Calculated properties

O vacancy with added H near the amorphous HfO2/amorphous In2O3 interface, 2.0 Å into the amorphous HfO2 from interface 1 by TASK (remark: one site in one model; shallow levels aren't counted; the passivant doesn't stay bonded at the defect) -> stable charge state across the a-In2O3 band gap 3 e